DFT results

Task: estimate the CCSD(T)//ωB97X-D3(BJ) result for the gas-phase ligand exchange GaF3 + TiCl4 → GaClF2 + TiCl3F (remark: not checked against measurements).
Answer: enthalpy of reaction at 298 K -49.3 kJ/mol

Task: estimate the r2SCAN+rVV10 result for the reaction [C4H10O3P]H* + HfCl4 → [C4H10O3P]HfCl3* + HCl at a full inhibitor layer of butylphosphonic acid (bound by BuPO3H2 + OH* → PC4H10O3* + H2O; 4.5 per nm²) on hydroxylated monoclinic ZrO2(-111), with 4.5 bridging OH per nm² (1.33 nm² cell) (remark: not checked against measurements; a chelated product may be lower; the reference layer relaxed to a lower form).
Answer: net reaction energy with reactants and products at infinite separation 0.43 eV

Task: estimate the harmonic transition-state theory on RPBE//rev-vdW-DF2 result for the reaction C2H5* + O* → C2H4* + OH* on Pt(111).
Answer: log10 of the forward rate constant in s⁻¹ at 200 °C, per site at unit coverages -1.4, log10 of the forward rate constant in s⁻¹ at 300 °C, per site at unit coverages 0.9, log10 of the forward rate constant in s⁻¹ at 400 °C, per site at unit coverages 2.6 and lg(k_rev/s⁻¹) at 300 °C, site-normalised, unit coverages 0.2

Q: What does PBEsol on HSE06 geometries give for the Ir_Si defect in α-quartz silica (space group P3_221) (charge -3, spin 1, about C1 symmetry, nucleus: Si with 3 O at 1.66 to 1.68 Å and 1 Ir at 2.23 Å, 2.23 Å from the atom with the most spin) (remark: the ground state is unsure)?
A: The integrated spin magnetization in the atom's Voronoi volume is -0.001 electrons.

Task: estimate the transition-state theory on rev-vdW-DF2//r2SCAN+rVV10 result for the reaction O-H* + HfI4 → O-HfI3* + HI on a-WO3 with 4.1 OH/nm² (W native oxide model) (1.46 nm² cell, gas at 10 Pa) (remark: not checked against measurements; one patch of a glass that a learned potential made).
Answer: Arrhenius activation energy for desorption of the gaseous product at 250 °C 0.24 eV and log10 of the rate coefficient for desorption of the gaseous product in s⁻¹ at 250 °C 12.2

Task: estimate the DFT-HSE06 result for interstitial H near the interface of amorphous ZrO2 on amorphous Al2O3 (2.2 Å into the amorphous Al2O3 from interface 1, bonded to 1 O at charge +1, bonded to 1 Al at charge -1) (remark: one site in one model; a metastable level; the H stays a proton, with its electrons on the stack's own atoms; this method missed its lab check).
Answer: vertical CTL (0 → +1) referenced to the VBM of a-ZrO2 3.74 eV, E_relax after vertical transition (0 → +1) 1.01 eV and configuration-coordinate difference ΔQ between the +1 and 0 charge states 3.2 amu^½ Å

Q: What does CCSD(T) with measured sublimation enthalpies give for the reaction MoCl4(g) → Mo(s) + 2 Cl2(g)?
A: The reaction enthalpy ΔH at T = 298 K is 3.30 eV.

Task: estimate the ωB97M-V/C-PCM//B3LYP-D4 result for the aqueous cleavage of the Si-O bond of SiF3-OSi(OH)3 (a cluster model of SiO2) by H3PO4 (3 further explicit waters, etchant at 1 mol/L, an alternative to the lowest path found, associative path) (remark: this method missed its lab check).
Answer: effective activation Gibbs energy at 25 °C (maximum rise above the lowest preceding minimum, reactants included) 71.0 kJ/mol

Q: What does PBEsol on rescaled r2SCAN geometries give for an isolated 0.89 nm thick (100) slab of cubic copper (space group Fm-3m) (5 atomic layers) (remark: this method missed its lab check on elements' work functions)?
A: The electron work function is 4.59 eV.

Q: What does DFT-r2SCAN give for the 96 O atoms in amorphous InGaZnO4 (cooled at 270 K/ps) (defect-free, quenched sample 6) (remark: not checked against measurements; a learned potential made the glass)?
A: The mean initial-state O 1s core-level shift (CLS) of the 7 sites with 2 In and 2 Zn nearest neighbours, relative to the mean binding energy of all O sites is -0.22 eV, the mean initial-state O 1s core-level shift (CLS) of the 4 sites with 3 In and 1 Ga nearest neighbours, relative to the mean binding energy of all O sites is 0.42 eV, the mean initial-state O 1s core-level shift (CLS) of the 7 sites with 3 In and 1 Zn nearest neighbours, relative to the mean binding energy of all O sites is -0.01 eV, the mean initial-state O 1s core-level shift (CLS) of the 9 sites with 1 In and 2 Ga nearest neighbours, relative to the mean binding energy of all O sites is 0.20 eV, the average initial-state O 1s XPS chemical shift from the overall mean binding energy for the 5 atoms coordinated to 1 In, 2 Ga and 1 Zn is 0.36 eV and the average initial-state O 1s XPS chemical shift from the overall mean binding energy for the 9 atoms coordinated to 1 In, 1 Ga and 1 Zn is -0.19 eV.

Task: estimate the DFT (LDA) result for MgO in the rock-salt structure with Sr occupying 4 of the 16 Mg sites in the cell (one quasi-random cell, stress-free) (remark: not checked against measurements).
Answer: energy relative to 0.75 rock-salt MgO + 0.25 rock-salt SrO 389.2 meV per formula unit

Q: What does r2SCAN+rVV10 give for one CO molecule in amorphous SiC:H with a hydrogen content of 42 at.% (simulation cell Si40C44H60) (at one cell's bottleneck, in a ring of 12 Si and 12 C atoms, centred 1.31 Å from the nearest atom of the undisturbed glass, closest contact C to H 2.06 Å, at the transition state) (remark: the glass is a bond-switching model; for the intact gas, which may also react with the glass)?
A: The highest harmonic normal-mode frequency of the gas species with the glass network fixed is 2060 cm-1, the 2nd highest guest harmonic frequency in the frozen-host approximation is 320 cm-1, the 3rd highest harmonic vibrational wavenumber of the guest in the rigid glass is 250 cm-1, the guest harm. vib. freq. (4th highest, glass fixed) is 220 cm-1 and the guest harm. vib. freq. (5th highest, glass fixed) is 210 cm-1.

Q: What does r2SCAN+rVV10 give for NH3 adsorbed on bare Ge(100), with buckled dimers (p(2×2)) (coverage 0.78 per nm², intact)?
A: The energy cost of deforming the surface to its adsorbed geometry is 0.11 eV, the deformation energy of the adsorbate is 0.01 eV, the adsorbate-slab interaction energy, excluding deformation energies is -1.35 eV, the non-local van der Waals contribution to the adsorption energy is -0.12 eV, the change in vibrational zero-point energy (ZPE) due to adsorption is 0.12 eV and the maximum adsorbate vibrational wavenumber (harmonic approximation) is 3545 cm-1.

Q: What does ωB97M-V/C-PCM//B3LYP-D4 give for Si–O bond cleavage in Si(OH)3-OSi(OH)3 (a cluster model of SiO2) by HF2⁻ in aqueous solution (6 further explicit waters, etchant at 1 mol/L, associative path) (remark: this method missed its lab check)?
A: The effective activation Gibbs energy at 25 °C (maximum rise above the lowest preceding minimum, reactants included) is 42.5 kJ/mol and the log10 of the Eyring rate constant per bond (s⁻¹) at 25 °C and 1 M etchant is 5.3.

Q: What does PBE0-D3(BJ)//ωB97X-D3(BJ) give for gaseous Ti(OiPr)2 (name: diisopropoxotitanium) (remark: the singlet is spin-contaminated, so the true gap is probably about twice this)?
A: The ΔE_elec(singlet − triplet) is 0.43 eV.

Q: What does HSE06 on r2SCAN geometries give for an In atom (bonded to 6 O; 3.32 Å from the defect) at an O vacancy (charge +2; the missing O was bonded to 2 In and 1 Ga; nearest metals In at 2.4 Å, Ga at 2.6 Å, Ga at 2.8 Å, In at 3.0 Å and Ga at 3.2 Å) in amorphous In-Ga-Zn oxide (In:Ga:Zn = 1:2:1) (remark: such values missed their lab check, which had only other elements; a learned potential made the glass)?
A: The ¹¹⁵In quadrupolar coupling constant C_Q is -244 MHz.

Q: What does rev-vdW-DF2 give for carbon adatom on nitrogen-precovered rhodium (111) (4.0 × 10¹⁴ N atoms/cm²) (1.01 nm² cell) (remark: the layer rearranges into a higher form than its reference, and a lower one may exist)?
A: The closest C(ads)–Rh(surf) contact is 1.88 angstrom.

Q: What does r2SCAN+rVV10 give for HfO2:La (Pca2₁, 6.25% cation-site substitution, 1.56% of O sites vacant for charge balance) ((001) film at -2% biaxial strain, one quasi-random Hf30La2O63 cell, single domain, axis 1 the long one and 3 along the polarization as counted from fluorite)?
A: The clamped-ion e33 is 0.62 C/m², the e33 − e33^(0), with e33^(0) the clamped-ion term is -1.48 C/m² and the C33 at fixed internal atomic coordinates is 454 GPa.

Q: What does r2SCAN-D4//ωB97X-D3(BJ) give for the gas-phase dissociative electron attachment e⁻ + SiH2BrI → SiH2I + Br⁻ (remark: not checked against measurements)?
A: The thermochemical onset at 0 K is 0.45 eV.

Task: estimate the r2SCAN-D4//ωB97X-D3(BJ) result for the gas-phase dissociative ionization e⁻ + C6F12O → i-C3F7⁺ + CF3CF2CO + 2 e⁻ (parent molecule: perfluoro(2-methyl-3-pentanone)).
Answer: thermochemical onset at 0 K 12.99 eV

Task: estimate the harmonic transition-state theory on RPBE//rev-vdW-DF2 result for the reaction Al(CH3CH(CH2)CH3)Cl* → AlCl* + CH3CH(CH2)CH3* on Al/Co-terminated CoAl(110).
Answer: lg(k_fwd/s⁻¹) at 200 °C 6.3, lg(k_fwd/s⁻¹) at 300 °C 7.3, lg(k_fwd/s⁻¹) at 400 °C 8.0 and lg(k_rev/s⁻¹) at 300 °C, site-normalised, unit coverages 6.3

Task: estimate the HSE06 on r2SCAN geometries result for an O atom (bonded to 1 In, 1 Ga and 1 Zn; 3.74 Å from the defect) at an O vacancy (charge +2; the missing O was bonded to 2 In, 1 Ga and 1 Zn; nearest metals Zn at 1.8 Å, Ga at 2.5 Å, In at 2.6 Å, In at 2.7 Å and Zn at 3.5 Å) in amorphous In-Ga-Zn oxide (In:Ga:Zn = 4:2:3) (remark: such values missed their lab check; a learned potential made the glass; the structure isn't a minimum in HSE06).
Answer: ¹⁷O quadrupole coupling constant (C_Q) 5.56 MHz

Q: What does r2SCAN+rVV10 give for monoclinic (P21/c) Hf0.5Zr0.5O2 (clamped to the polar phase's (111) plane at +2% biaxial strain, in its own lowest orientation, one quasi-random Hf16Zr16O64 cell) (remark: not checked against measurements)?
A: The shortest lattice parameter of the pseudocubic cell is 4.953 angstrom, the intermediate-length cell edge in the pseudocubic setting is 5.111 angstrom and the max(a_pc, b_pc, c_pc) is 5.321 angstrom.

Task: estimate the r2SCAN + T-matrix and Boltzmann transport result for the La_C defect in 3C-silicon carbide (space group F-43m) (charge +3, La relaxed off the site, no free-carrier scattering, 1e20 defects/cm³) (remark: this method missed its lab check on dopants that give free carriers).
Answer: avg. phonon-defect scattering rate (ΔM only, f = 2 THz) 1.9 ns⁻¹, avg. phonon-defect scattering rate (ΔM only, f = 3 THz) 17 ns⁻¹, avg. phonon-defect scattering rate (ΔM only, f = 4 THz) 180 ns⁻¹, avg. phonon-defect scattering rate (ΔM only, f = 6 THz) 230 ns⁻¹, avg. phonon-defect scattering rate (ΔM only, f = 8 THz) 75 ns⁻¹ and avg. phonon-defect scattering rate (ΔM only, f = 12 THz) 76 ns⁻¹

Q: What does DFT-r2SCAN give for the O_i defect in gallium nitride (net spin 1 μB at charge -1 and 0 μB at charge -2, in a metastable form at charge -2) (remark: one charge is never the lowest (negative U); this method missed its lab check)?
A: The (−/2−) charge transition level above the VBM is 2.05 eV and the (−/2−) charge transition level below the CBM is 0.31 eV.

Task: estimate the PBEsol (partly with r2SCAN force constants) + T-matrix and Boltzmann transport result for the Sr_Ga defect in gallium arsenide (charge -1, Sr relaxed off the site, no free-carrier scattering, 1e20 defects/cm³) (remark: the same calculation in r2SCAN missed its lab check on dopants that give free carriers; the defect's scattering is probably a little low; from a small supercell, whose images affect the defect strongly; rough, as an atom is too loosely held to be harmonic).
Answer: mean defect scattering rate of 0.5 THz phonons 0.72 ns⁻¹, mean defect scattering rate of 1 THz phonons 150 ns⁻¹, mean defect scattering rate of 1.5 THz phonons 100 ns⁻¹, mean defect scattering rate of 2 THz phonons 85 ns⁻¹, mean defect scattering rate of 3 THz phonons 58 ns⁻¹ and mean defect scattering rate of 4 THz phonons 56 ns⁻¹

Task: estimate the DFT-r2SCAN result for an In vacancy with added 2 H near the interface of amorphous HfO2 on amorphous In3GaZn2O8 (3.2 Å into the amorphous In3GaZn2O8 from interface 1) (remark: one site in one model; not checked against measurements).
Answer: −ΔE for the capture of 2 free H atoms, with q = -1 before and after capture 9.05 eV, total binding energy with respect to 2 isolated H atoms (positive = stable), Fermi level at the middle of the a-In3GaZn2O8 band gap 9.05 eV and binding energy of 2 H relative to free atoms (positive = bound), with the Fermi level at the conduction band minimum of amorphous In3GaZn2O8 8.24 eV

Q: What does ωB97M-V/SMD//B3LYP-D4 give for the HfF3-OSi(OH)3 + OH⁻ reaction in water (Hf–O bond breaking, Hf silicate cluster model) (3 further explicit waters, etchant at 1 mol/L, hydrolysis) (remark: this method missed its lab check; no saddle was found, so a constrained structure stands in for it; includes the metal's uptake of water; the metal may hold too few waters; forms with a further bridge, which can be much lower, were left out)?
A: The electronic energy change from isolated reactants to the transition state for hafnium–oxygen bond cleavage is -165.8 kJ/mol.

Q: What does PBEsol on r2SCAN geometries give for diffusion of interstitial Si in hexagonal vanadium aluminum carbide (space group P6_3/mmc) (remark: not checked against measurements)?
A: The migration barrier within the (001) plane is 0.35 eV, the upper bound on the 3D migration barrier is 5.40 eV and the highest saddle-point energy along the Si diffusion path relative to bulk Si is 3.21 eV.

Task: estimate the rev-vdW-DF2//r2SCAN+rVV10 result for the reaction O-H* + SiMe(NMe2)3 → O-SiMe(NMe2)2* + HNMe2 (SiMe(NMe2)3 = tris(dimethylamino)(methyl)silane) on a-HfO2 (6.7 OH/nm²) (1.19 nm² cell) (remark: r2SCAN+rVV10 missed its lab check on barriers; one patch of a glass that a learned potential made).
Answer: ΔE‡ (from the adsorbed state) 1.08 eV and transition-state energy relative to the separated reactants 0.04 eV

Task: estimate the B2GP-PLYP-D3(BJ)//ωB97X-D3(BJ) result for the gas-phase dissociative electron attachment e⁻ + AlH2(NHMe) → AlH(NHMe)⁻ + H (remark: not checked against measurements).
Answer: thermochemical onset at 0 K 2.68 eV

Task: estimate the r2SCAN+rVV10 result for SiCl4/Si(110):H, with each top-layer Si bonded to a single H (coverage 0.80 per nm², intact).
Answer: net Bader charge of the adsorbate -0.01 e and E_vac(after adsorption) − E_vac(before adsorption) -0.03 eV